When the hcp Ru(0001) / about 10 Å of melt-quenched Ta3SiN2 / hcp Ru(0001) junction (the lowest in energy of 3 small samples, listed from the bottom up, close-packed rows parallel) is calculated with DFT-r2SCAN (remark: a learned potential made the glass), the bottom Ru net Bader charge per unit interface area is -3.7 e/nm², the net charge per unit area of the Ta3SiN2 from Bader analysis is 7.8 e/nm² and the upper ruthenium net Bader charge per unit area is -4.1 e/nm².

We ran r2SCAN+rVV10 on O2 adsorbed on fluorinated rutile TiO2(110), with 5.2 terminal F and 5.2 bridging F per nm² (coverage 0.87 per nm², intact) (remark: the surface is metastable, as it has a lower form) and found that its adsorption-induced deformation energy of the surface is 0.00 eV, its deformation energy of the adsorbate is 0.00 eV, its interaction energy of the deformed adsorbate and surface is -0.13 eV, its nonlocal vdW term of the adsorption energy is -0.08 eV, its zero-point energy change upon adsorption (ΔZPE) is 0.02 eV and its largest harmonic wavenumber of the adsorbed species is 1626 cm⁻¹.

When In incorporated at one Si lattice site in the surface plane of CoSi(100) with mixed Co–Si termination is calculated with rev-vdW-DF2 (remark: this method missed its lab check on pure metals), the E_segr from a like site at 4.4 Å depth to this site (negative if exothermic) is -1.91 eV.

When the reaction CH3C(O)OOH + Ge(OH)3(SiH3) → CH3COOH + Ge(OH)3(OSiH3) in aqueous solution (1 mol dm⁻³ in pure water, undissociated forms, no explicit solvent) is calculated with LC-ωPBE-D3(BJ)/SMD//B3LYP-D4 (remark: checked against only a few measurements), the Gibbs free energy change for the reaction at 25 °C is -445.7 kJ/mol.

We ran optB88-vdW//rev-vdW-DF2 on N adatom overlayer on Al/Ni-terminated NiAl(110) (A = 0.94 nm²) (remark: not checked against measurements; lies above a mixture of thinner and denser layers in rev-vdW-DF2) and found that its average formation energy per adsorbed species at 4.3 per square nanometre, relative to N2 in the gas phase is -0.16 eV.

We ran DFT-r2SCAN on Ga-site-doped GaN (P63mc, [Mg]/([Mg]+[Ga]) = 2.78%, N_Mg = 1.2×10²¹ cm⁻³) (neutral dopants on a regular lattice, r2SCAN cell of the dopant-free crystal, SOC off) (remark: the same calculation in HSE06 missed its lab check) and found that its Burstein–Moss shift of the undoped host at the same hole concentration in the rigid-band approximation is 0.284 eV, its m_opt (pristine host, rigid-band model, equal hole density) is 1.45 m_e and its unscreened intraband plasma energy ħω_p of the dopant-free host with the Fermi level rigidly shifted to the same hole density is 1.08 eV.

We ran harmonic transition-state theory on RPBE//rev-vdW-DF2 on the reaction CH3Cl* → CH3* + Cl* on Ru/Si-terminated CsCl-type RuSi(110) and found that its log10 of the reverse rate coefficient in s⁻¹ per surface site at 300 °C, for unit coverages of the reacting species is -0.8 and its log10 of the reactive sticking coefficient at 300 °C is -13.8.

We ran ωB97M-V/SMD//B3LYP-D4 on the cleavage of the Ge–H bond in the Ge(SiH3)(OH)2–H cluster model of SiGe by OH⁻ in aqueous solution (3 added explicit waters, c(etchant) = 1 mol/L, along the associative path) (remark: this method missed its lab check) and found that its ΔGRC relative to isolated reactants (T = 25 °C) is 16.8 kJ/mol, its relative Gibbs energy of TS1 (Ge-O bond forming and H transfer, 25 °C, separated reactants taken as zero) is 29.4 kJ/mol, its Gibbs energy change from the separated reactants to the first intermediate (adduct) at 25 °C is 21.4 kJ/mol, its ΔG(isolated reactants → transition state 2) for cleavage of the Ge–H bond at 25 °C is 86.1 kJ/mol, its relative Gibbs energy ΔG of INT2 (bond cleaved, incoming group bound to the central atom, 25 °C, separated reactants as zero) is 80.9 kJ/mol and its free energy of the H-transfer transition state TS3 relative to the isolated reactants at 25 °C is 86.9 kJ/mol.

We ran DFT-PBEsol on Y6Pt13Ga4 [Im-3m] (r2SCAN structure) and found that its Fermi velocity averaged over the Fermi surface is 4.42 ×10⁵ m/s.

We ran transition-state theory on HSE06-D3(BJ)//r2SCAN+rVV10 on MoCl5 adsorbed on a full inhibitor layer of (dimethylamino)dimethyl(octyl)silane (bound by SiMe2(nOct)(NMe2) + H* → SiC10H23* + C2H7N; 2.7 per nm²), less one molecule per cell, on amorphous Al2O3 surface with an OH density of 7.2 nm⁻² (supercell area of 1.11 nm²) (remark: not checked against measurements; energies may be too low, as the slab itself rearranged; it binds more strongly between the inhibitors; one patch of a glass that a learned potential made; rates may be too high at low temperature; the slab has a lower form; with estimated vibrations) and found that its Arrhenius activation energy of molecular desorption at 400 °C is 0.85 eV, its log10 of the rate constant for non-dissociative desorption in s⁻¹ at 250 °C is 8.3, its log10 of the rate constant for non-dissociative desorption in s⁻¹ at 400 °C is 10.2 and its log10 of the rate constant for non-dissociative desorption in s⁻¹ at 550 °C is 11.3.

We ran ωB97M(2)//PBE0-D3(BJ) on the gas-phase reaction SeH → Se + H and found that its bond dissociation enthalpy (BDE) at 298 K is 313.8 kJ/mol.

When an isolated Li⁰–In⁰ atom pair (head-on impact, CM-frame energies, lowest electronic state obtained) is calculated with scalar-relativistic Hartree-Fock (remark: not checked against measurements), the internuclear separation at closest approach for E = 1000 eV is 0.3303 Å and the internuclear separation at closest approach for E = 3000 eV is 0.1976 Å.

When an O atom (neighbours Zn at 1.80 Å (which has 3 O), In at 2.07 Å (6 O), In at 2.14 Å (6 O)) in amorphous indium gallium zinc oxide with an atomic ratio of In:Ga:Zn = 4:2:3 (defect-free, melt-quenched sample 1, broadened by 1 eV, energy scale aligned to the experimental peak of ZnO) is calculated with r2SCAN with half a core hole (remark: not checked against measurements; a learned potential made the glass), the O K-edge absorption intensity at the top of peak 1 of 3 (as a cross section) is 1.50 Mb, the cross section at the 2nd of 3 maxima in the O K-edge NEXAFS is 0.74 Mb and the σ_abs at the 3rd of 3 O K-edge peaks is 0.46 Mb.

We ran rev-vdW-DF2 on an ordered monolayer of the phosphonic acid C18H39O3P (R-PO(OH)2 → RPO3H* + H*, R = octadecyl, H* on a surface anion) on bare m-WO3(001) surface (Γ = 3.69 molecules nm⁻², 2/cell) (remark: not checked against measurements; protons moved, so the layer isn't quite the equation's product) and found that its ΔE_rxn per molecule (vs uncoated surface + gas, negative if favourable) is -3.34 eV and its reaction energy per unit area relative to the uncoated surface and gas-phase molecules (negative = favorable) is -12.3 eV/nm².

We ran binary-encounter-Bethe (BEB) theory on Hartree-Fock orbitals with an ωB97M-V threshold on gaseous AuMe3 (name: trimethylgold) (remark: not checked against measurements; Hartree-Fock's electronic state may differ from DFT's) and found that its electron-impact total ionization cross section (TICS) at 10 eV is 0.261 Å², its electron-impact total ionization cross section (TICS) at 12 eV is 0.700 Å², its electron-impact total ionization cross section (TICS) at 15 eV is 1.90 Å², its electron-impact total ionization cross section (TICS) at 20 eV is 5.18 Å², its electron-impact total ionization cross section (TICS) at 30 eV is 9.88 Å² and its electron-impact total ionization cross section (TICS) at 50 eV is 13.8 Å².

When O-substituted NbSi2(10-12) (Si-terminated, one Si → O, site depth 0.4 Å) (optimized geometry has O off its nominal site) is calculated with rev-vdW-DF2, the perpendicular height of oxygen measured from the outermost atoms of the clean surface is -0.13 Å, the O displacement from the ideal lattice site is 1.56 Å, the r(O–nearest Nb) is 1.92 Å, the q_Bader(O) is -1.04 e and the maximum displacement of the host atoms is 0.16 Å.

We ran ωB97X-D3(BJ) on gaseous PtF5 (name: platinum pentafluoride) and found that its length of the shortest bond between central Pt and ligand F is 1.844 Å, its center-to-ligand d_max(Pt–F) is 1.858 Å, its F-Pt-F bond angle (min.) is 90 deg and its θ_max(F–Pt–F) is 176 deg.

When a C atom (bonded to 3 C; the lower in binding energy of 2 such) of gaseous 2,4-dimethyl-1,3-pentadiene (Hdmpd) (molecule in isolation) is calculated with RPBE ΔSCF on r2SCAN+rVV10 geometries, the C 1s BE (vs. E_vac, one-point calibration to experiment) is 290.13 eV and the C 1s binding energy shift relative to C bonded to 4 H in gas-phase CH4 is -0.71 eV.

We ran PBEsol on rescaled r2SCAN geometries on a freestanding 1.86 nm (111) film of Cu [Fm-3m] (9 atomic planes, ordered array of 9 F adatoms per nm² on the upper surface, at 300 K, current flow in the [10-1] direction) (remark: not checked against measurements) and found that its G_ball/W is 21.0 G₀/nm, its ballistic Landauer conductance per cross-sectional area G/A is 0.881 ×10¹⁵ S/m², its (G_bal/A)/(G_bal/A)_bulk is 0.744, its fraction of bulk conductivity at the same constant scattering time is 0.579 and its G_bal/G_bal,clean along the same crystal direction is 0.737.

We ran r2SCAN+rVV10 on a freestanding MgO thin film with (210) surfaces and 26 cation layers derived from the Fm-3m rocksalt structure (clean surface) (remark: not checked against measurements) and found that its average Bader charge per cation in cation layer 7 from each surface, both sides averaged is 1.67 e, its average Bader charge per cation in cation layer 8 from each surface, both sides averaged is 1.67 e, its average Bader charge per cation in cation layer 9 from each surface, both sides averaged is 1.67 e, its average Bader charge per cation in cation layer 10 from each surface, both sides averaged is 1.67 e, its average Bader charge per cation in cation layer 11 from each surface, both sides averaged is 1.67 e and its average Bader charge per cation in cation layer 12 from each surface, both sides averaged is 1.67 e.

We ran ωB97M-V/SMD//B3LYP-D4 on the reaction intermediate for cleavage of the Ga–O bond in Ga(OH)F(H2O)-OGa(OH)2(H2O) (Ga2O3 cluster model) by HCl in aqueous solution (3 further explicit waters, etchant at 1 mol/L, its parts already together, a path on which the metal first binds the new group; at this point: with the bond whole and a new group other than water on the metal) and found that its Wiberg bond index (WBI) for the Ga-O bond to the departing group is 0.51, its central Ga atomic charge (IAO) is 1.27 e, its partial charge on the leaving oxygen from intrinsic atomic orbital analysis is -0.84 e and its Ga-Cl WBO (newly formed bond) is 0.86.

We ran DFT-r2SCAN on an ordered alloy formed by replacing 1 out of every 8 N atoms with P in AlN [P6_3mc] (wurtzite, charge-neutral Al8N7P supercell, space group P3m1, uniaxial tension along [0001], other stress components relaxed) and found that its transverse strain ε⊥ orthogonal to [2-1-10] and the load under an applied tensile strain of 11.9% is -1.5 % and its transverse strain ε⊥ orthogonal to [2-1-10] and the load under an applied tensile strain of 12.5% is -1.5 %.

When an untwisted (0°) bilayer of PtSe2 atop SnS2 with the stacking sequence AbC AbC (site letters run upward, cations lowercase and anions uppercase, layers constrained to equal in-plane lattice constants) is calculated with rev-vdW-DF2 (remark: not checked against measurements), the electrostatic potential jump from the vacuum below to the vacuum above is 10.2 mV, the rigid-layer shear mode frequency is 21.4 cm⁻¹ and the LB mode frequency (rigid-layer approximation) is 26.8 cm⁻¹.

We ran DFT-r2SCAN on an In atom (bonded to 5 O; 3.59 Å from the defect) at an O vacancy (charge 0; the missing O was bonded to 2 In and 1 Ga; nearest metals Ga at 1.8 Å, In at 2.1 Å, In at 2.6 Å, In at 3.1 Å and In at 3.2 Å) in amorphous In-Ga-Zn oxide (In:Ga:Zn = 10:1:1) (remark: such values missed their lab check, which had only other elements; a learned potential made the glass; it may ionize in a larger cell; the sign means little, as η is near 1) and found that its ¹¹⁵In nuclear quadrupole coupling constant (C_Q) is -133 MHz and its quadrupole asymmetry parameter η is 1.

We ran r2SCAN+rVV10 on atomic H adsorbed on bare tetragonal SrTiO3(001), TiO2-ended (coverage of 0.83 nm⁻²) (remark: a self-trapped state could be lower; the gap nearly closes, so it's sensitive to the cell and method; the real surface's reconstruction is left out) and found that its minimum H-O distance between adsorbate H and surface O is 0.97 Å.

When wurtzite GaN doped with 8.33% Lu on the cation sites ((0001) film, +2% epitaxial strain, one Ga44Lu4N48 SQS supercell) is calculated with DFT (LDA) (remark: not checked against measurements), the electromechanical coupling coefficient k_t² is 5.9 %.

We ran DFT-r2SCAN on N(As) in ZB GaAs (charge 0, Td symmetry, local vibrational mode: the only one, 3-fold degenerate) and found that its proportion of the vibrational mode's kinetic energy localised on the nitrogen of the defect is 0.94.

We ran ωB97M-V//ωB97X-D3(BJ) on gaseous SnEtCl (name: chloro(ethyl)tin) (remark: not checked against measurements) and found that its first vertical ionization energy is 8.49 eV, its adiabatic ionisation potential (AIP) is 8.12 eV, its electron affinity (vertical) is 1.05 eV, its adiabatic electron affinity (AEA) is 1.23 eV and its vertical photodetachment energy of the anion is 1.31 eV.

We ran r2SCAN + T-matrix and Boltzmann transport on Pd on Ge's site in diamond-cubic Ge [Fd-3m] (neutral, 1e20 defects/cm³) (remark: this method missed its lab check; the change in the bonds probably reaches beyond the atoms calculated; rough, as its electronic state depends on the k-points; rough, as an atom is too loosely held to be harmonic; rough, as its distortion may be an artifact of one k-point) and found that its lattice thermal conductivity κL at room temperature for a boundary mean free path of 20 nm is 6.11 W/(m·K), its lattice thermal conductivity κL at room temperature for a boundary mean free path of 100 nm is 10.7 W/(m·K) and its lattice thermal conductivity κL at room temperature for a boundary mean free path of 1000 nm is 14.2 W/(m·K).

When the gas-phase dissociative electron attachment e⁻ + Mo(Me-amd)2 → Mo(Me-amd) + Me-amd⁻ (Me-amd: N,N'-dimethylacetamidinato) is calculated with PBE0-D3(BJ)//ωB97X-D3(BJ) (remark: not checked against measurements), the thermodynamic threshold energy at 0 K is 3.16 eV.

When Ta-substituted RuAl(100) (Al-terminated, one Al → Ta, site depth 5.8 Å) is calculated with BEEF-vdW on rescaled rev-vdW-DF2 geometries (remark: the same calculation in rev-vdW-DF2 missed its lab check on pure metals), the substitutional energy of Ta at the Al site (μ_Ta and μ_Al from the pure solids) is -0.43 eV.

We ran r2SCAN+rVV10//rev-vdW-DF2 on MoI2 adsorbed on Mo/N-terminated β-Mo2N(001) (remark: the same calculation in rev-vdW-DF2 missed its lab check; the program warned about an electronic state) and found that its formation energy relative to Mo(s), HI(g) and H2(g) is -3.46 eV.